Calculated properties

Formula; Case; Functional; Remark; Average in-plane Young's modulus Y_2D [N/m]
Mo1 S4 W1; nanosheet; PBE; -; 130.6
magnesium oxide; nanosheet; LDA; -; 128.5
GaN; sheet; GFN1-xTB (tight binding); -; 59.54
platinum diselenide; nanosheet; GFN1-xTB (tight binding); -; 46.42
Bi2Te3; sheet; PBE+D3(BJ); -; 58.10
Pt1 S4 Sn1; nanosheet; PET-MAD-S 1.6+D3(BJ) (machine-learned potential); -; 77.42
Ca1 Cl4 Zn1; nanosheet; PBEsol; -; 30.08
zinc chloride; nanosheet; r²SCAN; -; 38.38
indium(I) bromide; nanosheet; PBE; -; 11.93
S1 Se1 Sn2; nanosheet; PBE; -; 27.65
CdI2; sheet; PBEsol; -; 24.75
hafnium diselenide; nanosheet; PET-OMat-S (machine-learned potential); -; 64.13
BiSbSe3; sheet; PBEsol; -; 64.40
germanium diiodide; nanosheet; PET-OMAD-S (machine-learned potential); -; 20.03
gallium telluride; nanosheet; PBE; -; 54.16
GST124; nanosheet; PET-OMat-S (machine-learned potential); -; 54.93
Al2SeS; sheet; r²SCAN; -; 81.59
S1 Sn1 Te1; nanosheet; PET-OMat-S (machine-learned potential); -; 17.09
niobium dioxide; nanosheet; MACE-MPA-0 (machine-learned potential); -; 180.2
Hg1 S2 Sn1; nanosheet; r²SCAN; -; 23.83
NbMoTe4; sheet; PET-OMAD-S (machine-learned potential); -; 52.77
molybdenum ditelluride; nanosheet; revPBE; -; 75.74
germanium diselenide; nanosheet; PBE; doubtful: the smearing may have much effect on the result; 46.91
molybdenum diselenide; nanosheet; r²SCAN; -; 110.5
calcium iodide; nanosheet; PET-OMAD-S (machine-learned potential); -; 15.14
tungsten diselenide; nanosheet; revPBE; -; 111.0
ZrSSe; sheet; GFN1-xTB (tight binding); -; 45.19
tungsten ditelluride; nanosheet; PW91; -; 86.20
bismuth oxybromide; nanosheet; PBEsol; -; 87.26
Ge1 Sc2 Te4; nanosheet; PET-MAD-S 1.6 (machine-learned potential); -; 90.68
SnGeSe2; sheet; PBEsol; -; 38.17
calcium bromide; nanosheet; PBE; -; 20.38